Computed values

We ran r²SCAN on Ge₄S₆SeTe in R3m and found that its calculated bandgap energy is 0.00 eV.

When ordered Zn₀.₂₅Hg₀.₇₅S in P6₃mc is calculated with HSE06, the calculated bandgap energy is 1.06 eV.

When MgTiNi2Bi2 in I-42d is calculated with r²SCAN0, the calculated bandgap energy is 1.12 eV.

When ErTiSi (erbium titanium silicide) in P4/nmm is calculated with HSE06, the calculated bandgap energy is 0.00 eV.

When a 2D sheet of AgHS in Aem2 (thickness of 2 layers) is calculated with GW (G0W0 from r²SCAN), the calculated bandgap energy is 3.19 eV.

When YRu4As6P6 in R-3 is calculated with vdW-DF3-opt2, the calculated bandgap energy is 0.00 eV.

When the (110) surface plane of CsNa₂Bi intermetallic in Fm-3m (thickness t = 11.5 Å) is calculated with HSE06, the calculated bandgap energy is 0.45 eV.

When LiAuS₂ (lithium gold sulfide) in C2/m is calculated with r²SCAN, the calculated bandgap energy is 0.30 eV.

We ran r²SCAN on Ca₅Mg₄Al intermetallic in P4/mmm and found that its calculated bandgap energy is 0.00 eV.

When the (110) surface of Hf5C4N in I4/m (10.3 Å film) is calculated with HSE03, the calculated bandgap energy is 0.00 eV.

When the dicobalt carbide(110) surface in Pnnm (thickness t = 6.1 Å) is calculated with PBEsol+DMFT, the calculated bandgap energy is 0.00 eV.

We ran HISS on Br₂O₂Pb₄S in C2/m and found that its calculated bandgap energy is 2.70 eV.